First-principles data

- hexagonal pentatitanium trisilicide (Ti$_{5}$Si$_{3}$) [No. 193], Ti-on-Si antisite (Ti$_\text{Si}$): PBEsol + dilute-defect thermodynamics (remark: not checked against measurements) effective E$_{f}$ of the defect in stoichiometric material at low T 1.46 eV
- tetragonal Al$_{3}$Hf [No. 139], Hf-on-Al antisite (Hf$_\text{Al}$), Al site, Wyckoff position 4d, Al3Ti-type (D0_22): PBEsol + dilute-defect thermodynamics (remark: not checked against measurements) effective E$_{f}$ of the defect in stoichiometric material at low T 1.54 eV
- orthorhombic titanium disilicide (TiSi$_{2}$) [No. 70], Ti-on-Si antisite (Ti$_\text{Si}$), a shortest, b intermediate, c longest: RPBE + dilute-defect thermodynamics (remark: not checked against measurements) effective E$_{f}$ of the defect in stoichiometric material at low T 2.26 eV
- tetragonal diplatinum silicide (Pt$_{2}$Si) [No. 139], Pt-on-Si antisite (Pt$_\text{Si}$): r2SCAN + dilute-defect thermodynamics (remark: not checked against measurements) effective E$_{f}$ of the defect in stoichiometric material at low T 2.86 eV